Formula	Space group	System	Method	Remark	Principal component of A(¹⁷⁷Hf) with the smallest absolute value [MHz]	¹⁷⁷Hf principal hyperfine coupling constant (middle by magnitude) [MHz]	¹⁷⁷Hf A-tensor eigenvalue of largest magnitude [MHz]
HfO2	Pca21	Al on Hf's site next to Al on Hf's site, charge -1, spin 1/2, about C1 symmetry, nucleus: Hf with 7 O at 2.05 to 2.33 Å, 3.48 Å from the atom with the most spin	HSE06	this charge is never the stable one; the electron may be partly the host's own; the isotropic part lacks core polarization	-4.68	-5.38	-5.51